AsKNa2O4 (100) (#121), film 8.6 angstroms in thickness
functional: PBEsol
surface energy σ: 0.5 J/m^2

WC-type niobium(III) nitride (11-20) (#187), film 7.3 angstroms in thickness
functional: PBEsol
average nearest-neighbor distance: 2.132 Å
film thickness (nucleus to nucleus): 5.684 Å
shortest nearest-neighbor distance: 2.043 Å

GeSb2Se5Sn (#8)
functional: PBE
density: 5.351 g/cm^3
average nearest-neighbor distance: 2.691 Å
cell length a: 13.23 Å
b lattice parameter: 5.825 Å
cell length c: 9.389 Å
angle between the a and c axes of the conventional cell: 134.7 degrees

Cl6Mg2Zn (#12), atomically thin sheet, 2L
functional: PET-OMat-S+D3(BJ) (machine-learned potential)
cleavage energy E_cl: 0.2 J/m^2

MoS2Te2W (#187)
functional: rVV10
cell length a: 3.386 Å
cell length c: 13.43 Å

Al4As2PSb (#25), neutral P_{Sb}, 32-atom supercell, referenced to the pure elements
functional: r2SCAN
remark: doubtful: it includes the strain energy of another functional's geometry
E_f: -1.0 eV

FePtSi2 (#4)
functional: PET-OMat-S (machine-learned potential)
Voigt–Reuss–Hill shear modulus: 58.21 GPa
aggregate Young's modulus Y (VRH): 159.0 GPa
Hill-averaged Poisson ratio: 0.365
longitudinal wave speed c_L in a polycrystal: 5.218 km s⁻¹
transverse elastic wave velocity in the polycrystal: 2.404 km s⁻¹
elastic Debye temperature θ_D: 346.0 K

SeTeW (#186), Cl_{Se}, 1 of 8 replaced
functional: PBE+D3(BJ)
calculated largest energy gap near the Fermi level: 0.622 eV
calculated energy gap between occupied and unoccupied states: 0.000 eV